Relaxed structures from a DFT study of these cases:
- a regular Si-Si bond with added H and F near the interface of SiO2 on Si(001) (model 2)
- a regular Si-Si bond near the interface of SiO2 on Si(001) (model 2)

They can include metastable forms and reference structures, such as a clean host or a free molecule. Learned potentials proposed many of the starting structures, and made any amorphous part.

A periodic cell (FH7O84Si167), relaxed in r2SCAN:
259
Lattice="12.1738 0 0 0 12.1738 0 0.0833 -0.0539 29.9199" pbc="T T T"
H 12.111 8.168 0.066
Si 9.058 6.939 0.207
Si 7.023 10.741 0.545
Si 4.101 5.231 0.669
O 7.84 7.922 0.661
Si 0.923 0.401 0.832
O 8.592 5.562 0.923
H 3.521 1.22 1.097
Si 10.055 2.999 1.101
O 3.836 6.778 1.061
Si 11.149 7.744 1.098
Si 4.905 1.749 1.216
Si 0.018 4.088 1.232
O 2.028 11.408 1.151
Si 10.896 11.636 1.266
Si 7.301 8.828 1.939
O 2.963 9.08 1.891
Si 6.13 0.04 2.217
Si 8.717 4.579 2.23
Si 1.118 2.321 2.314
Si 4.72 3.741 2.376
Si 3.519 7.63 2.418
Si 9.901 1.139 2.489
Si 12.035 6.056 2.474
Si 10.973 9.644 2.469
Si 2.494 10.546 2.461
Si 6.721 4.255 3.538
Si 5.568 7.981 3.508
Si 7.908 0.647 3.644
Si 9.011 9.172 3.625
Si 4.334 11.478 3.619
Si 2.942 2.986 3.69
Si 1.776 6.656 3.712
Si 10.251 5.443 3.826
Si 0.615 10.205 3.833
Si 11.626 1.796 3.885
Si 6.103 6.103 4.902
Si 3.655 1.141 4.985
Si 7.283 2.461 5.001
Si 9.611 7.332 5.049
Si 4.915 9.692 5.02
Si 8.466 10.976 5.023
Si 2.366 4.816 5.06
Si 0.023 12.087 5.135
Si 10.944 3.638 5.166
Si 1.195 8.409 5.172
Si 4.263 5.453 6.318
Si 1.867 0.54 6.425
Si 5.461 1.807 6.362
Si 9.086 3.013 6.438
Si 7.829 6.679 6.409
Si 11.474 7.864 6.437
Si 3.076 9.067 6.406
Si 6.679 10.336 6.411
Si 10.309 11.521 6.41
Si 0.59 4.246 6.494
Si 6.071 -0.013 7.749
Si 4.844 3.631 7.732
Si 9.716 1.172 7.775
Si 1.218 2.372 7.783
Si 8.47 4.851 7.776
Si 12.111 6.064 7.823
Si 3.646 7.245 7.753
Si 7.246 8.502 7.773
Si 10.904 9.705 7.782
Si 2.448 10.889 7.775
Si 7.9 0.556 9.123
Si 11.558 1.753 9.143
Si 3.026 3.009 9.137
Si 6.654 4.223 9.133
Si 1.797 6.689 9.13
Si 5.43 7.888 9.139
Si 9.078 9.085 9.124
Si 0.584 10.305 9.117
Si 4.256 11.539 9.116
Si 10.293 5.432 9.165
Si 3.627 1.156 10.496
Si 7.265 2.366 10.473
Si 10.92 3.579 10.49
Si 2.391 4.85 10.477
Si 6.057 6.069 10.485
Si 9.697 7.286 10.496
Si 1.177 8.508 10.512
Si 4.825 9.729 10.492
Si 8.497 10.904 10.492
Si 12.163 12.096 10.529
Si 5.452 1.745 11.848
Si 9.089 2.938 11.832
Si 0.561 4.241 11.842
Si 4.225 5.455 11.825
Si 7.879 6.694 11.846
Si 6.655 10.338 11.832
Si 1.827 0.519 11.901
Si 11.508 7.901 11.875
Si 2.989 9.164 11.864
Si 10.332 11.442 11.882
Si 4.855 3.6 13.145
Si 8.475 4.81 13.114
Si 3.607 7.315 13.136
Si 9.668 1.079 13.194
Si 1.221 2.405 13.154
Si 12.057 6.061 13.206
Si 7.298 8.563 13.192
Si 6.009 12.096 13.259
Si 10.939 9.662 13.361
Si 2.393 10.89 13.393
Si 11.559 1.71 14.417
Si 1.761 6.717 14.441
Si 3.067 2.99 14.51
Si 6.679 4.211 14.485
Si 5.448 7.929 14.463
Si 7.84 0.486 14.605
Si 10.205 5.414 14.555
Si 9.056 9.126 14.699
Si 0.558 10.281 14.839
Si 4.26 11.47 14.759
Si 10.9 3.494 15.728
Si 2.511 4.931 15.696
Si 6.159 6.119 15.739
Si 7.37 2.424 15.838
Si 9.134 7.071 15.888
Si 12.134 0.111 16.029
Si 3.663 1.242 15.984
Si 1.333 8.351 16.1
Si 4.956 9.562 16.102
Si 8.488 10.963 16.16
O 7.621 6.594 16.392
Si 0.56 4.316 16.859
Si 4.165 6.005 17.047
H 9.861 7.292 17.142
Si 10.09 0.25 17.248
Si 5.568 1.964 17.208
Si 9.315 2.549 17.189
O 11.89 5.664 17.349
Si 3.385 8.285 17.33
Si 1.794 0.842 17.359
Si 6.797 9.937 17.56
Si 0.313 7.084 17.815
O 5.308 3.299 18.102
O 6.108 0.836 18.242
H 2.161 11.861 18.217
Si 1.452 2.938 18.498
O 9.12 3.307 18.655
Si 4.251 4.373 18.702
F 1.54 6.587 18.738
O 11.408 7.747 18.778
O 3.177 8.688 18.924
O 2.874 3.566 19.012
O 10.212 10.055 18.983
Si 6.047 11.597 19.015
Si 7.294 8.381 19.397
Si 10.575 11.591 19.363
O 6.302 7.076 19.491
O 8.865 7.915 19.563
Si 10.337 8.587 19.619
O 4.548 11.448 19.619
O 0.465 2.904 19.782
O 12.125 11.73 19.863
O 4.847 4.927 20.1
Si 8.912 3.138 20.257
O 7.079 11.627 20.268
O 7.951 1.875 20.537
Si 3.033 8.413 20.523
Si 5.393 6.346 20.643
H 6.968 9.179 20.599
O 9.666 12.043 20.632
O 2.369 0.052 20.836
Si 8.17 0.354 21.036
O 10.325 2.828 20.97
O 8.241 4.431 20.974
O 4.109 7.282 20.991
O 1.507 8.092 20.973
Si 3.721 11.334 21
O 11.014 8.755 21.073
Si 11.913 2.748 21.206
Si 0.794 12.124 21.202
O 3.392 9.786 21.286
O 0.211 1.328 21.813
O 11.825 6.439 21.787
Si 0.098 7.991 21.767
O 6.325 5.969 21.923
O 4.62 11.838 22.237
O 0.13 3.892 22.258
Si 7.343 4.754 22.298
O 0.681 10.983 22.316
H 8.009 0.226 22.485
O 6.572 3.393 22.748
Si 12.04 5.326 22.928
O 0.178 8.651 23.253
O 8.247 5.193 23.575
Si 0.075 10.235 23.597
O 1.174 5.785 23.736
Si 4.622 0.048 23.801
O 10.729 10.761 23.797
O 4.957 1.617 23.862
O 10.81 5.344 23.962
Si 6.141 2.661 24.129
O 3.162 11.913 24.426
Si 9.448 4.797 24.596
O 5.733 11.42 24.64
O 9.607 3.186 24.731
O 7.378 1.868 24.826
O 8.226 10.658 24.792
O 0.967 10.548 24.916
O 3.252 5.171 25.026
O 5.584 6.39 24.955
O 6.336 8.899 24.957
Si 9.75 11.107 25.038
O 5.571 3.79 25.124
O 9.703 0.549 25.243
Si 1.669 5.384 25.203
Si 8.879 1.931 25.444
Si 6.745 10.408 25.362
Si 4.762 5.115 25.515
Si 2.407 10.998 25.516
O 0.971 3.964 25.61
Si 6.054 7.622 25.887
O 3.316 9.713 25.895
O 9.217 5.464 26.059
O 1.312 6.6 26.218
O 10.332 10.182 26.229
O 2.914 2.466 26.584
O 7.391 7.246 26.712
O 0.456 1.544 26.826
Si 1.372 2.905 26.779
O 2.186 11.773 26.916
O 8.801 2.245 27.026
O 4.879 7.932 26.952
O 6.681 10.542 26.994
O 4.743 5.189 27.133
H 3.619 2.663 27.211
Si 8.29 6.024 27.265
Si 3.738 9.008 27.301
O 12.032 8.49 27.5
Si 1.109 7.422 27.602
Si 11.146 9.866 27.578
Si 0.917 0.228 27.689
O 7.316 4.817 27.763
O 2.439 8.295 27.944
O 12.033 11.194 27.866
O 5.435 2.928 28.084
O 1.111 3.693 28.151
Si 5.781 4.52 28.161
O 5.513 0.303 28.264
O 4.415 10.072 28.331
Si 5.836 10.876 28.366
O 9.279 0.145 28.492
Si 8.886 1.719 28.535
O 9.159 6.588 28.517
O 0.933 6.277 28.753
O 10.013 9.781 28.761
Si 5.87 1.683 29.042
O 1.267 0.749 29.186
O 7.464 1.83 29.292
Si 1.309 4.778 29.309
O 9.891 2.633 29.409
O 5.497 5.122 29.626
Si 9.391 11.086 29.581
O 2.886 4.691 29.742

A periodic cell (FH7O84Si167), relaxed in HSE06:
259
Lattice="12.1738 0 0 0 12.1738 0 0.0833 -0.0539 29.9199" pbc="T T T"
H 12.092 8.157 0.074
Si 9.043 6.939 0.225
Si 7.032 10.746 0.552
Si 4.105 5.243 0.68
O 7.828 7.919 0.685
Si 0.927 0.406 0.845
O 8.591 5.564 0.945
H 3.526 1.223 1.139
Si 10.053 3.006 1.117
O 3.868 6.788 1.086
Si 11.135 7.744 1.112
Si 4.912 1.752 1.235
Si 0.012 4.097 1.244
O 2.034 11.422 1.172
Si 10.905 11.639 1.286
O 2.97 9.089 1.906
Si 7.301 8.838 1.954
Si 6.143 0.044 2.226
Si 8.724 4.585 2.25
Si 1.12 2.333 2.316
Si 4.731 3.749 2.381
Si 3.528 7.643 2.432
Si 9.909 1.144 2.501
Si 12.032 6.063 2.486
Si 10.977 9.646 2.482
Si 2.501 10.553 2.472
Si 6.727 4.262 3.549
Si 5.574 7.997 3.521
Si 9.015 9.183 3.633
Si 4.345 11.486 3.623
Si 7.916 0.655 3.651
Si 2.948 2.995 3.687
Si 1.779 6.666 3.715
Si 10.255 5.452 3.839
Si 0.621 10.21 3.84
Si 11.634 1.807 3.888
Si 6.111 6.114 4.904
Si 3.663 1.151 4.981
Si 7.29 2.468 5.005
Si 4.922 9.705 5.028
Si 8.473 10.986 5.028
Si 2.372 4.824 5.056
Si 9.615 7.343 5.053
Si 0.029 12.095 5.133
Si 10.952 3.646 5.17
Si 1.202 8.415 5.176
Si 4.269 5.463 6.312
Si 1.874 0.55 6.418
Si 5.466 1.816 6.359
Si 9.093 3.021 6.436
Si 7.834 6.689 6.409
Si 11.479 7.874 6.435
Si 3.082 9.077 6.404
Si 6.687 10.348 6.413
Si 10.317 11.53 6.407
Si 0.599 4.256 6.491
Si 6.077 -0.002 7.744
Si 4.851 3.642 7.723
Si 3.653 7.253 7.745
Si 9.724 1.181 7.768
Si 1.226 2.38 7.774
Si 8.477 4.86 7.769
Si 12.118 6.074 7.816
Si 7.252 8.512 7.768
Si 10.911 9.714 7.776
Si 2.454 10.9 7.766
Si 7.908 0.566 9.111
Si 11.567 1.763 9.131
Si 3.033 3.019 9.125
Si 6.66 4.232 9.121
Si 1.804 6.7 9.119
Si 5.436 7.898 9.128
Si 9.085 9.095 9.114
Si 0.591 10.316 9.106
Si 4.262 11.55 9.104
Si 10.299 5.442 9.155
Si 3.634 1.167 10.48
Si 7.272 2.375 10.456
Si 10.927 3.588 10.473
Si 2.398 4.861 10.46
Si 6.065 6.079 10.468
Si 9.704 7.297 10.482
Si 1.183 8.519 10.496
Si 4.831 9.74 10.475
Si 8.505 10.915 10.477
Si 12.171 12.106 10.513
Si 5.46 1.753 11.828
Si 9.097 2.946 11.81
Si 0.567 4.254 11.82
Si 4.234 5.466 11.803
Si 7.885 6.704 11.828
Si 2.996 9.177 11.843
Si 6.66 10.351 11.81
Si 1.835 0.531 11.881
Si 11.514 7.912 11.857
Si 10.34 11.451 11.863
Si 1.227 2.417 13.126
Si 4.865 3.61 13.116
Si 8.482 4.816 13.087
Si 3.615 7.327 13.108
Si 9.674 1.087 13.17
Si 12.062 6.07 13.182
Si 7.305 8.577 13.166
Si 6.014 12.105 13.238
Si 10.947 9.673 13.341
Si 2.401 10.903 13.368
Si 11.565 1.721 14.386
Si 1.768 6.732 14.407
Si 5.454 7.944 14.433
Si 3.074 3.002 14.472
Si 6.688 4.215 14.456
Si 10.211 5.419 14.525
Si 7.849 0.492 14.577
Si 9.06 9.136 14.671
Si 4.265 11.481 14.735
Si 0.569 10.296 14.811
Si 10.907 3.501 15.699
Si 2.521 4.944 15.652
Si 6.166 6.13 15.696
Si 7.378 2.426 15.809
Si 3.666 1.26 15.948
Si 9.137 7.078 15.85
Si 12.146 0.128 15.995
Si 1.349 8.368 16.062
Si 4.964 9.573 16.074
Si 8.496 10.972 16.13
O 7.624 6.604 16.347
Si 0.571 4.334 16.814
Si 4.172 6.022 16.996
H 9.86 7.292 17.106
Si 10.102 0.257 17.206
Si 5.568 1.979 17.172
Si 9.321 2.552 17.156
Si 1.797 0.88 17.326
O 11.895 5.685 17.272
Si 3.394 8.292 17.299
Si 6.8 9.962 17.532
Si 0.315 7.095 17.76
O 5.323 3.33 18.041
O 6.075 0.855 18.222
H 2.167 11.909 18.195
Si 1.469 2.979 18.466
O 9.119 3.299 18.625
Si 4.274 4.399 18.653
F 1.537 6.591 18.678
O 11.405 7.739 18.727
O 3.186 8.672 18.896
O 10.284 10.069 18.933
O 2.901 3.591 18.961
Si 6.045 11.617 18.991
Si 10.602 11.609 19.322
Si 7.312 8.418 19.373
O 6.33 7.11 19.478
O 8.884 7.966 19.53
Si 10.367 8.604 19.578
O 4.559 11.446 19.615
O 0.506 2.969 19.765
O 12.142 11.786 19.833
O 4.875 4.953 20.046
Si 8.934 3.141 20.23
O 7.087 11.65 20.231
O 7.983 1.88 20.532
Si 3.047 8.404 20.496
Si 5.422 6.36 20.614
H 6.991 9.222 20.571
O 9.674 12.033 20.581
O 2.384 0.052 20.825
O 10.359 2.84 20.916
Si 8.19 0.352 21.004
O 8.269 4.428 20.959
O 4.136 7.29 20.968
O 1.529 8.065 20.955
O 11.049 8.761 21.026
Si 3.728 11.327 20.989
Si 0.807 -0.014 21.178
Si 11.941 2.789 21.176
O 3.387 9.781 21.254
Si 0.118 8.003 21.747
O 0.253 1.375 21.78
O 11.822 6.462 21.806
O 6.348 5.965 21.89
O 0.121 3.922 22.248
O 4.617 11.809 22.238
Si 7.364 4.755 22.277
O 0.655 11.031 22.294
H 8.039 0.201 22.452
O 6.589 3.401 22.732
Si 12.036 5.345 22.938
O 0.199 8.689 23.218
O 8.262 5.192 23.557
Si 0.081 10.265 23.577
O 1.168 5.791 23.75
Si 4.64 0.043 23.794
O 4.987 1.609 23.825
O 10.733 10.769 23.806
O 10.811 5.355 23.975
Si 6.147 2.672 24.108
O 3.19 11.93 24.442
Si 9.446 4.812 24.602
O 5.754 11.418 24.63
O 7.383 1.9 24.827
O 9.609 3.205 24.758
O 8.237 10.653 24.81
O 0.986 10.576 24.884
O 3.243 5.199 25.038
O 5.586 6.395 24.954
O 6.345 8.901 24.97
Si 9.756 11.117 25.044
O 5.544 3.794 25.084
O 9.694 0.56 25.234
Si 1.663 5.399 25.217
Si 6.753 10.409 25.369
Si 8.88 1.944 25.452
Si 4.758 5.121 25.504
Si 2.411 11.019 25.514
O 0.974 3.981 25.635
Si 6.047 7.624 25.892
O 3.304 9.731 25.91
O 9.196 5.488 26.057
O 1.297 6.614 26.227
O 10.345 10.207 26.24
O 2.906 2.47 26.596
O 7.369 7.246 26.734
Si 1.372 2.92 26.799
O 0.451 1.565 26.857
O 4.859 7.934 26.938
O 2.173 11.794 26.907
O 8.803 2.234 27.036
O 6.674 10.555 26.998
O 4.754 5.178 27.12
H 3.615 2.661 27.214
Si 8.276 6.029 27.276
Si 3.732 9.014 27.303
O 12.033 8.508 27.513
Si 1.103 7.435 27.609
Si 11.15 9.884 27.589
Si 0.917 0.242 27.701
O 7.312 4.814 27.768
O 2.435 8.302 27.947
O 12.038 11.207 27.881
O 5.427 2.926 28.097
O 1.128 3.709 28.171
Si 5.778 4.515 28.16
O 5.499 0.299 28.286
O 4.424 10.062 28.339
Si 5.836 10.876 28.374
O 9.29 0.16 28.524
Si 8.882 1.725 28.55
O 9.138 6.588 28.535
O 0.926 6.292 28.76
O 10.019 9.799 28.77
Si 5.862 1.68 29.052
O 1.272 0.747 29.201
O 7.454 1.823 29.291
Si 1.303 4.798 29.325
O 9.869 2.65 29.429
O 5.483 5.124 29.618
Si 9.4 11.096 29.6
O 2.869 4.723 29.783
